Simulation summary

Mn$_{2}$Co$_{2}$As$_{2}$N (space group I4/mmm)
functional: r2SCAN meta-GGA
ΔE$_{f}$: -0.2 eV atom⁻¹